DFT results

With r²SCAN+U, we obtain for CsF2FeHO4P (C222_1) a volume per atom of 14.3 Å³/atom.